First-principles data

Rh(CH2CHCHCH)Cp adsorbed on Rh(111) by RPBE//rev-vdW-DF2 (remark: the same calculation in rev-vdW-DF2 missed its lab check) -> E<sub>form</sub> (ref. Rh(s), CH<sub>4</sub>(g), H<sub>2</sub>(g)) 10.87 eV
adsorbed COOH on Ru(0001) with preadsorbed CO at 9.8 per nm², 1.02 nm² cell by rev-vdW-DF2 (remark: this method missed its lab check on clean surfaces) -> formation energy (gas-phase references: H<sub>2</sub>O, CH<sub>4</sub>, H<sub>2</sub>) 1.25 eV, coverage-induced change in adsorption energy from the clean surface (positive if weaker) 0.23 eV
Mo(321) with adsorbed CH<sub>2</sub>C(O)CHC(C)O by RPBE//rev-vdW-DF2 (remark: the same calculation in rev-vdW-DF2 missed its lab check) -> formation energy (gas-phase references: CH<sub>4</sub>, H<sub>2</sub>O, H<sub>2</sub>) 5.26 eV
Ir(111) with adsorbed CH<sub>2</sub>CNCH by RPBE//rev-vdW-DF2 (remark: the same calculation in rev-vdW-DF2 missed its lab check) -> formation energy (gas-phase references: CH<sub>4</sub>, NH<sub>3</sub>, H<sub>2</sub>) 4.92 eV
N<sub>2</sub> interstitial in amorphous InGaZnO<sub>4</sub> with a low mass density of 4.75 g cm⁻³, at a site beside a void where it rests at charge 0 as an N2 molecule, with N bonded to no metal, and N bonded to Zn at 2.37 Å, Fermi level at the conduction band minimum, against N2 gas by DD-PBE0 (remark: a learned potential made the glass; not checked against measurements; without dispersion; one site in one model) -> formation energy in charge state 0 -0.07 eV
star-C4 adsorbed on Si-terminated tetragonal MoSi2(112), star-C4: three bare carbon atoms around a fourth by rev-vdW-DF2 (remark: this method missed its lab check; the surface itself rearranges) -> E<sub>form</sub> using CH<sub>4</sub> gas and H<sub>2</sub> gas as references 7.68 eV